DFT results

r2SCAN run on Ba2GaGe [Amm2, orthorhombic] finished: Ge 4s electron count per atom (filled states) = 1.6, centre of gravity of the occupied Ge 4s states with respect to the Fermi energy = -7.78 eV, Ge 4p electron count per atom (filled states) = 3.7, centre of gravity of the occupied Ge 4p states with respect to the Fermi energy = -1.61 eV
r²SCAN+rVV10 run on Ca(NH3)2Cl2 [Imma] finished: me* along b = 0.46 m_0, electron effective mass along [100] = 0.46 m_0, effective electron mass in the c direction = 0.47 m_0
r²SCAN+U run on CuZn2Ta2O8 [C2/c, monoclinic] finished: Cu-projected spin moment magnitude from a calculation with spin-orbit coupling = 0.75 Bohr magnetons, total ms (with SOC) = 1.00 μB per formula unit
r²SCAN+U run on Sr2LaFe3O9 [P-3m1, trigonal] finished: mh* (ab plane) = 2.4 m_0, hole mass parallel to the c-axis = 3.6 m_0
r2SCAN run on LiBaYS3 [Cmcm] finished: me* = 0.51 m_0
r2SCAN run on D024 ZrPd3 [P63/mmc, hexagonal] finished: Zr 4d electron count per atom (filled states) = 2.8, centre of gravity of the occupied Zr 4d states with respect to the Fermi energy = -3.51 eV, Pd 4d electron count per atom (filled states) = 9.3, centre of gravity of the occupied Pd 4d states with respect to the Fermi energy = -3.66 eV
r²SCAN+U run on CuMgAuO4 [Imma, orthorhombic] finished: convex hull distance ΔE_hull = 122 meV atom⁻¹, ρ = 6.22 g/cm^3, formation energy per atom including spin-orbit coupling = -1.090 eV per atom
r²SCAN+rVV10 run on Tl3AgTe2 [P21/c, monoclinic] finished: mean atoms-in-molecules (AIM) charge on Tl = 0.39 e, mean atoms-in-molecules (AIM) charge on Ag = 0.12 e, mean atoms-in-molecules (AIM) charge on Te = -0.65 e
r²SCAN+rVV10 run on Bi2SbSe4 [C2/m, monoclinic] finished: Vzz at the Bi nucleus = -22.1 ×10²¹ V/m², bismuth electric field gradient (EFG) asymmetry parameter = 0.45, magnitude of CQ(Bi) = 225 MHz, highest NQR transition frequency for Bi = 36.9 MHz, Vzz at the Sb nucleus = -27.2 ×10²¹ V/m², antimony electric field gradient (EFG) asymmetry parameter = 0.04
r2SCAN run on Ba3Sb2(PO4)4 [C2/c, monoclinic] finished: shortest P–O bond length = 1.50 Å, shortest Sb–O bond length = 2.04 Å, shortest Ba–O bond length = 2.69 Å
HSE06 run on Ag2CrZr2S6 [P2/c, monoclinic] finished: theoretical band gap = 0.00 eV
r²SCAN+U run on CsAgNpCl6 [Imma] finished: Vzz at the Cs nucleus = 1.34 ×10²¹ V/m², cesium electric field gradient (EFG) asymmetry parameter = 1, magnitude of CQ(Cs) = 0.111 MHz, highest NQR transition frequency for Cs = 0.021 MHz, Vzz at the Ag nucleus = -15.9 ×10²¹ V/m², silver electric field gradient (EFG) asymmetry parameter = 0.24
r²SCAN+rVV10 run on C12H16FNO4 [P-1, triclinic] finished: energy separation ΔE to the next valence band = 0.02 eV
r²SCAN+rVV10 run on La8Bi3Sb3 [C2] finished: mean atoms-in-molecules (AIM) charge on La = 1.30 e, mean atoms-in-molecules (AIM) charge on Bi = -1.67 e, mean atoms-in-molecules (AIM) charge on Sb = -1.79 e
r2SCAN run on Sc2AgAl2 [P4/mbm, tetragonal] finished: worst-axis resistivity scaling figure of merit ρ0 × λ = 20.1 ×10⁻¹⁶ Ω m²
r2SCAN run on YScMg4 [F-43m, cubic] finished: volume-specific absorption cross-section σ_abs/V of a small sphere in H₂O (400–700 nm) = 22 μm²/μm³, volume-specific absorption cross-section σ_abs/V of a small sphere in H₂O (700–1350 nm) = 7.5 μm²/μm³
r²SCAN+U run on Na2NiInO4 [P2/m, monoclinic] finished: Vzz at the Ni nucleus = 3.89 ×10²¹ V/m², nickel electric field gradient (EFG) asymmetry parameter = 0.42, magnitude of CQ(Ni) = 15.2 MHz, highest NQR transition frequency for Ni = 7.84 MHz, Vzz at the In nucleus = -8.85 ×10²¹ V/m², indium electric field gradient (EFG) asymmetry parameter = 0.58
r2SCAN run on LaMg2PtAu [I4mm, tetragonal] finished: wavelength of the reflectance dip = 690 nm, dip reflectivity R_dip = 60 %
r²SCAN+U run on CeIn2GaCl6 [P21/c, monoclinic] finished: average QTAIM atomic volume of Ce = 20.0 Å³, average QTAIM atomic volume of In = 31.5 Å³, average QTAIM atomic volume of Ga = 24.5 Å³, average QTAIM atomic volume of Cl = 34.2 Å³
r²SCAN with spin–orbit coupling run on SrSn3I8 [R-3m, rhombohedral] finished: valence-band spin splitting Δv = 0.00 meV, valence-band spin-splitting strength αv = 0.00 eV Å, conduction-band spin splitting = 0.00 meV, conduction band spin splitting parameter αc = 0.00 eV Å
r2SCAN run on Pd6GaAl [P4/mmm] finished: average QTAIM atomic volume of Pd = 16.3 Å³, average QTAIM atomic volume of Ga = 12.0 Å³, average QTAIM atomic volume of Al = 7.0 Å³
r2SCAN run on Y4RuSe3 [Cmmm] finished: interband ε2 at 3 eV = 7.6, interband ε2 at 5 eV = 9.5
r²SCAN shifted to the HSE06 gap run on PdS2O7 [P21/c, monoclinic] finished: refractive index at 589 nm nearly normal to the bc plane = 1.76, refractive index nb at 589 nm = 1.80, refractive index at 589 nm at 6° to the c axis = 1.95
r2SCAN run on PtScF7 [P21/c] finished: m*h (19° off [101]) = 5.0 m_0, hole effective mass along the b axis = 9.1 m_0, m*h (2° off [10−1]) = 12 m_0
HSE06 run on NaAl5Ti2O12 [Pbam, orthorhombic] finished: theoretical band gap = 4.50 eV
r²SCAN+rVV10 run on Tl2AuBr5 [C2/m, monoclinic] finished: mean atoms-in-molecules (AIM) charge on Tl = 0.68 e, mean atoms-in-molecules (AIM) charge on Au = 0.51 e, mean atoms-in-molecules (AIM) charge on Br = -0.38 e
r2SCAN run on Cs2Nb3F9 [C2/m, monoclinic] finished: E_f = -3.04 eV per atom
r²SCAN+rVV10 shifted to the HSE06 gap run on K2UOSe3 [Immm, orthorhombic] finished: na(589 nm) = 2.81, refractive index nb at 589 nm = 2.19, c-axis refractive index at 589 nm = 3.70
r²SCAN+rVV10 shifted to the HSE06 gap run on Cs4SrCl6 [R-3c] finished: n∞ = 1.61, electronic part of the relative permittivity (εel) = 2.59, refractive index n (λ = 589 nm) = 1.63, double refraction at long wavelengths = 0.009, birefringence Δn at 589 nm = 0.010, νd = 49
r2SCAN run on Nb6PtAg [Pm-3, cubic] finished: C11 = 363 GPa, C12 = 111 GPa, C44 = 56.4 GPa
r2SCAN run on HfFePt2 [P4/mmm, tetragonal] finished: Hf 5d electron count per atom (filled states) = 3.1, centre of gravity of the occupied Hf 5d states with respect to the Fermi energy = -3.82 eV, Fe 3d electron count per atom (filled states) = 6.7, centre of gravity of the occupied Fe 3d states with respect to the Fermi energy = -2.79 eV, Pt 5d electron count per atom (filled states) = 8.9, centre of gravity of the occupied Pt 5d states with respect to the Fermi energy = -4.40 eV
r2SCAN run on TiRhIr [P63/mmc, hexagonal] finished: mean atoms-in-molecules (AIM) charge on Ti = 1.56 e, mean atoms-in-molecules (AIM) charge on Rh = -0.70 e, mean atoms-in-molecules (AIM) charge on Ir = -0.86 e